Simulation summary

DFT (r2SCAN) predicts that a suspended (111)-oriented film, 0.71 nm in thickness, of Al3Sc (scandium trialuminide) (Pm-3m, no. 221) (slab of 3 atomic layers, ordered N adlayer (3.5 atoms/nm²) on the top surface) (remark: this method missed its lab check on elements' work functions) has an average work function of the top and bottom surfaces of 4.50 eV.
rev-vdW-DF2 predicts that an adlayer of atomic Br on Si-terminated Mo3Si(110) (1.35 nm² cell) (remark: the surface itself rearranges; lies above a mixture of thinner and denser layers in rev-vdW-DF2) has a work function at a coverage of 9.6 per nm² of 5.39 eV and an average net Bader charge on each adsorbate at 9.6 nm^-2 of -0.50 e.
PBEsol on rescaled r²SCAN geometries gives a free-standing 0.72 nm thick (0001) film of TaN (P-6m2) (5 atomic layers, both faces Ta-terminated, with 6.7 O atoms/nm² adsorbed in an ordered layer on the top face) (remark: this method missed its lab check on elements' work functions) an average work function of the top and bottom surfaces of 5.22 eV.
RPBE on rescaled PBEsol geometries predicts that a free-standing 2.26 nm thick (111) film of Pt (Fm-3m) (10 atomic layers) (remark: this method missed its lab check on elements' work functions) has a workfunction ϕ of 5.54 eV.
RPBE on rescaled r²SCAN geometries gives a suspended (010)-oriented film, 3 nm in thickness, of NiSi (nickel monosilicide) (Pnma, no. 62) (18 monolayers) (remark: this method missed its lab check on elements' work functions) a workfunction ϕ of 4.65 eV.
rev-vdW-DF2 predicts that Ir(211) slab with an Al(CH3) adsorbate layer (surface cell area 1.09 nm²) (remark: a forced packing, past saturation) has a work function at a coverage of 11.9 per nm² of 4.20 eV, an average net Bader charge on each adsorbate at 11.9 nm^-2 of 1.32 e, a work function at a coverage of 12.8 per nm² of 4.00 eV and an average net Bader charge on each adsorbate at 12.8 nm^-2 of 1.31 e.
rev-vdW-DF2//r²SCAN+rVV10 gives Br-covered NiAl(110) at a coverage of 1.1 Br atoms/nm², starting from the clean surface (0.92 nm² surface cell) (remark: r2SCAN+rVV10 missed its lab check on level shifts) a vacuum level relative to the Fermi level of 4.79 eV and a work-function difference, modified minus unmodified surface of -0.10 eV.
r²SCAN+rVV10 gives a pseudomorphic Zn film on Zr(0001) (2 monolayers) (remark: the slab's magnetism may be an artefact) a vacuum level relative to the Fermi level of 3.66 eV, a closest film–substrate contact to Zr, first film layer of 2.91 Å and an absolute value of the Hirshfeld-projected spin moment per atom, top layer of 0.00 μ_B.
r²SCAN+rVV10 gives a full inhibitor layer of trimethoxy(propyl)silane (bound by Si(nPr)(OMe)3 → SiC5H13O2* + CH3O*) on bare TiN(100) surface (1.78 nm² periodic slab, molecular surface concentration 1.7 nm⁻²) (remark: its electronic state is in doubt) an electronic work function (eWF) of 1.96 eV.
r²SCAN+rVV10 predicts that pseudomorphic Fe on clean MgO(100) (3 monolayers) has a vacuum level relative to the Fermi level of 3.98 eV, a closest film–substrate contact to O, first film layer of 2.11 Å, a Bader partial charge per atom in the first layer of 0.08 e, an absolute value of the Hirshfeld-projected spin moment per atom, top layer of 3.26 μ_B and a surface d-band center vs. EF, top layer of -1.59 eV.
RPBE on rescaled r²SCAN geometries predicts that a suspended (001)-oriented film, 1.83 nm in thickness, of TiAl (titanium monoaluminide) (P4/mmm, no. 123) (hkl in the 4-atom cell basis, number of atomic layers = 9, both surfaces terminated by Al) (remark: this method missed its lab check on elements' work functions) has a workfunction ϕ of 3.96 eV.
PBEsol on rescaled r²SCAN geometries predicts that a suspended (111)-oriented film, 3.02 nm in thickness, of W (wolfram) (Im-3m, no. 229) (33 monolayers) (remark: this method missed its lab check on elements' work functions) has a workfunction ϕ of 4.26 eV.
rev-vdW-DF2 predicts that one Ta atom on free-standing monolayer 1H-TaS2 with one Ta vacancy (landing site, 47 atoms in the sheet supercell) has an adatom-side work function of 6.11 eV.
r²SCAN+rVV10 gives a pseudomorphic Re film on Al(111) (1 ML film) a vacuum level relative to the Fermi level of 5.54 eV, a closest film–substrate contact to Al, first film layer of 2.63 Å, an absolute value of the Hirshfeld-projected spin moment per atom, top layer of 0.00 μ_B and a surface d-band center vs. EF, top layer of -0.68 eV.
PBEsol on rescaled r²SCAN geometries gives a suspended (110)-oriented film, 1.78 nm in thickness, of Mo (molybdenum) (Im-3m, no. 229) (8 monolayers) (remark: this method missed its lab check on elements' work functions) a workfunction ϕ of 4.68 eV.
rev-vdW-DF2 gives an adlayer of CH3O on Ni-terminated δ-Ni2Si(100) (axes b < a < c) (1.05 nm² cell) a work function at a coverage of 1.0 per nm² of 4.55 eV, an average net Bader charge on each adsorbate at 1.0 nm^-2 of -0.75 e, a work function at a coverage of 2.9 per nm² of 3.96 eV, an average net Bader charge on each adsorbate at 2.9 nm^-2 of -0.76 e, a work function at a coverage of 3.8 per nm² of 3.76 eV and an average net Bader charge on each adsorbate at 3.8 nm^-2 of -0.76 e.
r²SCAN+rVV10 gives pseudomorphic Rh on monolayer h-BN (3 monolayers) a vacuum level relative to the Fermi level of 5.35 eV, a closest film–substrate contact to N, first film layer of 3.22 Å, a Bader partial charge per atom in the first layer of -0.03 e, an absolute value of the Hirshfeld-projected spin moment per atom, top layer of 0.44 μ_B and a surface d-band center vs. EF, top layer of -2.33 eV.
rev-vdW-DF2 predicts that Ru(0001) slab with a CH2CHCH2 adsorbate layer (surface cell area 1.02 nm²) has a work function at a coverage of 1.0 per nm² of 4.55 eV, an average net Bader charge on each adsorbate at 1.0 nm^-2 of -0.41 e, a work function at a coverage of 2.0 per nm² of 4.20 eV, an average net Bader charge on each adsorbate at 2.0 nm^-2 of -0.37 e, a work function at a coverage of 2.9 per nm² of 3.92 eV and an average net Bader charge on each adsorbate at 2.9 nm^-2 of -0.39 e.
rev-vdW-DF2 gives an adlayer of atomic N on Co/Si-terminated CoSi2(110) (1.21 nm² cell) a work function at a coverage of 0.8 per nm² of 5.11 eV and an average net Bader charge on each adsorbate at 0.8 nm^-2 of -1.93 e.
r²SCAN+rVV10 predicts that a single Mo adatom on free-standing pristine graphene under 4% biaxial tensile strain (landing site, 72 atoms in the sheet supercell) has an adatom-side work function of 4.23 eV.
PBEsol on rescaled r²SCAN geometries gives a suspended (111)-oriented film, 3.1 nm in thickness, of Cu (copper) (Fm-3m, no. 225) (slab of 15 atomic layers, ordered F adlayer (9 atoms/nm²) on the top surface) (remark: this method missed its lab check on elements' work functions) an average work function of the top and bottom surfaces of 5.71 eV.
rev-vdW-DF2 gives Co(0001) slab with an AlCl adsorbate layer (surface cell area 0.85 nm²) (remark: at best metastable in rev-vdW-DF2; a forced packing, past saturation) a work function at a coverage of 12.9 per nm² of 5.40 eV.
rev-vdW-DF2 predicts that adsorbed layer of W atoms on Si-terminated tetragonal WSi2(112) (surface cell area 1.24 nm²) (remark: the surface itself rearranges; at best metastable in rev-vdW-DF2; lies above a mixture of thinner and denser layers in rev-vdW-DF2; may be far too high, as forms that rebuild the surface were set aside) has a work function at a coverage of 8.0 per nm² of 4.74 eV, an average net Bader charge on each adsorbate at 8.0 nm^-2 of 0.12 e, a work function at a coverage of 12.9 per nm² of 4.57 eV, an average net Bader charge on each adsorbate at 12.9 nm^-2 of 0.05 e, a work function at a coverage of 14.5 per nm² of 4.59 eV and an average net Bader charge on each adsorbate at 14.5 nm^-2 of 0.04 e.
DFT (r2SCAN) predicts that a free-standing 1.02 nm diameter [100] nanowire of NbAs (I41md) (16 atoms per repeat, as Nb8As8) (remark: this method missed its lab check on elements' work functions; partly reconstructed from the ideal cut; magnetic here, unlike the bulk, perhaps spuriously) has a workfunction ϕ of 4.22 eV.